First-principles data

Hg3MgS2Te2 (R3m), under biaxial strain of -2% in the (0001) plane
functional: PBEsol
minimum optical phonon frequency ω_min at the Γ point (imaginary modes negative): 16.22 cm-1

SbOBr (P4/nmm)
functional: PBEsol
minimum optical phonon frequency ω_min at the Γ point (imaginary modes negative): 23.29 cm-1

Nb3Sc2Zn (P4/mmm), on the lattice of Zr3Sc2Zn
functional: PBEsol
minimum optical phonon frequency ω_min at the Γ point (imaginary modes negative): 79.82 cm-1

PtSn2S3Te3 (P3m1)
functional: rVV10
minimum optical phonon frequency ω_min at the Γ point (imaginary modes negative): 19.35 cm-1

ZnTi2N (P63/mmc)
functional: SOGGA
minimum optical phonon frequency ω_min at the Γ point (imaginary modes negative): 85.18 cm-1

Zr2Hf3Sc (P-62m)
functional: HSE06
minimum optical phonon frequency ω_min at the Γ point (imaginary modes negative): 99.00 cm-1

Ti2InO (P63/mmc)
functional: PBEsol
minimum optical phonon frequency ω_min at the Γ point (imaginary modes negative): 64.64 cm-1

Cd2SnO4 (C2/m)
functional: PET-OMAD-S (machine-learned potential)
minimum optical phonon frequency ω_min at the Γ point (imaginary modes negative): 71.65 cm-1
mean phonon thermal conductivity κph at a temperature of 300 K: 5.488 W/m-K
average κL at 300 K (isotopically pure): 5.542 W/m-K

InLu2Se (R-3m)
functional: PBEsol
minimum optical phonon frequency ω_min at the Γ point (imaginary modes negative): 81.46 cm-1

SnSb2Te4 (R-3m), -1.5% [1-100] uniaxial strain
functional: rVV10
minimum optical phonon frequency ω_min at the Γ point (imaginary modes negative): 32.81 cm-1

Cd2HgMgS4 (Pmm2)
functional: PBEsol
minimum optical phonon frequency ω_min at the Γ point (imaginary modes negative): 32.06 cm-1

Co4CuTa (F-43m)
functional: PBEsol
minimum optical phonon frequency ω_min at the Γ point (imaginary modes negative): 113.7 cm-1